- monoclinic Ni$_5$SiO$_8$ (C2/m, monoclinic), double counting: following, bands: r2scan, kelvin: 600, wavelength: 633: r²SCAN+DMFT at 600 K with no U on the anions (remark: as a metal, which may be false) energy gap of the paramagnetic state in the DFT+DMFT calculation of optical properties 0.0 eV, DMFT-calculated reflectivity R at λ = 633 nm 20 %, α(633 nm) from DMFT 18.1 per μm, DMFT optical spectral weight below 0.5 eV relative to band theory 12 %, DMFT-calculated solar-weighted absorptance of the optically smooth metal 79 %, visible light transmittance of a 10 nm metal film (DMFT) 69 %
- PbBiNiVO6 (R3), double counting: following, bands: r2scan, kelvin: 600, wavelength: 633: r²SCAN+DMFT at 600 K with no U on the anions energy gap of the paramagnetic state in the DFT+DMFT calculation of optical properties 1.9 eV, DMFT-calculated reflectivity R at λ = 633 nm 33 %, α(633 nm) from DMFT 5.8 per μm, optical absorption edge of the insulator at α = 5 μm⁻¹ from dynamical mean-field theory 1.9 eV, fraction of incident solar energy absorbed by the 200 nm insulating layer in DMFT 39 %
- tetragonal ZnCrRhO$_4$ (P4$_1$22, tetragonal), double counting: following, bands: r2scan, kelvin: 600, wavelength: 633: r²SCAN+DMFT at 600 K with no U on the anions energy gap of the paramagnetic state in the DFT+DMFT calculation of optical properties 1.8 eV, DMFT-calculated reflectivity R at λ = 633 nm 20 %, α(633 nm) from DMFT 0.9 per μm, optical absorption edge of the insulator at α = 5 μm⁻¹ from dynamical mean-field theory 2.3 eV, solar absorptance α$_s$ of a 200 nm thick film (DMFT) 27 %
- delafossite CuFeO2 (R-3m), double counting: following, bands: pbesol, kelvin: 600, wavelength: 633: PBEsol+DMFT at 600 K with no U on the anions energy gap of the paramagnetic state in the DFT+DMFT calculation of optical properties 1.8 eV, DMFT-calculated reflectivity R at λ = 633 nm 20 %, α(633 nm) from DMFT 0.3 per μm, optical absorption edge of the insulator at α = 5 μm⁻¹ from dynamical mean-field theory 2.6 eV, fraction of incident solar energy absorbed by the 200 nm insulating layer in DMFT 20 %; vs observed: CuFeO2 (delafossite, R-3m): band gap = 1.5 eV (indirect, approximate)